DFT results

Task: estimate the HSE06 result for Ge substituting for C (site 5 of 8) in Zr3Si5C8 (space group P3m1) (1 in 24).
Answer: computed largest spacing between adjacent energy levels near the Fermi level 1.088 eV and computed E_LUMO − E_HOMO 1.088 eV

Task: estimate the PBEsol result for Ag substituting for Au in L10 AuCu (space group P4/mmm) (6.25% Ag).
Answer: density of states N(E) averaged over approximately EF ± 0.4 eV 0.277 states/eV per atom

Q: What does r2SCAN give for a (100) slab of Pu2Pt2In (space group P4/mbm) (3.8 Å thin film) (remark: not the ground state; doubtful: it includes the strain energy of another functional's geometry)?
A: The γ_surf is 1.2 J/m².

Task: estimate the HISS result for a (100) slab of SrO2 (space group Immm) (14.7 Å thin film).
Answer: computed minimum direct energy gap 4.124 eV

Task: estimate the N12 result for a substitutional P impurity at the S site (PS) (site 1 of 2) in In6TeS2Se3 (space group P3m1) (doped with 25% phosphorus).
Answer: computed E_LUMO − E_HOMO 0.000 eV

Q: What does r2SCAN+D3(BJ) give for V substituting for Ta (4-fold site) in Ta2W2S7Te (space group P1) (1 in 4)?
A: The substitutional energy is 0.4 eV.

Q: What does PBEsol+D3(BJ) give for La2Zn6SiGe (space group Amm2) (remark: doubtful: it includes the strain energy of another functional's geometry)?
A: The energy relative to the composition-weighted average of LaZn3Si and LaZn3Ge in their I4mm forms is 0.027 meV/atom.

Q: What does HSE06 give for a (010) slab of R-Nb2O5 (space group C2/m) (3.8 Å thin film)?
A: The γ_surf is 0.6 J/m².

Q: What does r2SCAN give for ordered Hf0.5Ti0.5Se2 (space group Imma)?
A: The unit-cell edge length a is 7.335 Å, the b lattice parameter is 7.570 Å, the c is 10.52 Å, the ρ is 6.166 g/cm^3, the average distance from each atom to its closest neighbor is 2.594 Å and the closest atom–atom distance is 2.578 Å.

Q: What does HSE06 give for FeCoPd2 (space group I4/mmm)?
A: The density of states N(E) averaged over approximately EF ± 0.2 eV is 0.298 states/eV per atom, the spin polarisation near the Fermi level is -39.06 % and the maximum site-projected spin moment is 3.576 Bohr magnetons.

Task: estimate the HSE06 result for a (100) slab of ordered Cd0.5Zn0.5O (space group Pna2_1) (14.7 Å thin film).
Answer: γ_surf 0.9 J/m²

Task: estimate the r2SCAN-L result for a substitutional Sn impurity at the Al site (SnAl) in Sc3RhAl3Si2 (space group P-62m) (1 of 9 replaced).
Answer: density of states N(E) averaged over approximately EF ± 0.4 eV 0.386 states/eV per atom

Task: estimate the r2SCAN result for a neutral Hf vacancy (VHf) (6-fold site) in ScHf5Si4 (space group P4/m) (40 atoms per supercell).
Answer: average outward movement of the atoms coordinating the defect site -0.002 Å and displacement d_max of the most displaced host atom 0.056 Å

Q: What does HSE06 give for VMo3N4 (space group P-6m2)?
A: The density of states N(E) averaged over approximately EF ± 0.4 eV is 0.280 states/eV per atom.

Q: What does HSE06 give for the (001) surface of RbO4I (space group I41/a) (12.9 Å film) (remark: doubtful: two programs disagree under PBEsol)?
A: The computed minimum direct energy gap is 4.788 eV.

Q: What does PBEsol give for a substitutional Ni impurity at the Pt site (NiPt) (next to 2 Ga and 10 Pt) in Pt8Ga (space group I4/mmm) (1 of 24 replaced)?
A: The substitutional energy is -0.2 eV.

Task: estimate the MACE-MPA-0+D3(BJ) (machine-learned potential) result for a neutral Te vacancy (VTe) (site 1 of 3) in Cd7S3SeTe3 (space group R3m) (42-atom supercell, referenced to the pure elements).
Answer: formation energy E_f 1.8 eV

Q: What does PBEsol give for ZrRu2SiGe (space group I4mm)?
A: The ΔHf is -0.6 eV/atom.

Q: What does r2SCAN give for Y2Sc2GaN5 (space group R3m)?
A: The unit-cell edge length a is 3.278 Å and the c is 39.50 Å.

Q: What does HSE06 give for a (100) slab of TiNi2Al5 (space group I4/mmm) (9.8 Å thin film)?
A: The computed band gap Eg is 0.0 eV.

Q: What does PBEsol give for a (100) slab of Au2Ag12In5 (space group C2/m) (13.1 Å thin film)?
A: The density of states N(E) averaged over approximately EF ± 0.2 eV is 0.357 states/eV per atom.

Task: estimate the optB88-vdW result for a substitutional Se impurity at the Cl site (SeCl) (site 3 of 3) in ordered ZnCl1.5Br0.5 (space group Pmm2) (1 of 12 replaced).
Answer: net spin magnetic moment per cell 1.001 Bohr magnetons and maximum site-projected spin moment 0.508 Bohr magnetons

Task: estimate the HSE06 result for VFeMo6B8 (space group Cm).
Answer: total magnetic moment per atom 0.2 μB per atom

Task: estimate the PBEsol result for a substitutional P impurity at the S site (P_S) (4-fold site) in V3S4 (space group P6_3/m) (1 of 16 replaced).
Answer: density of states N(E) averaged over approximately EF ± 0.4 eV 0.582 states/eV per atom